DFT results

RuZrSr2O6 in I4/m, #87, under biaxial strain of +2% in the (001) plane by DFT-PBEsol -> lattice strain Δd/d0 of the (001) planes -1.032 %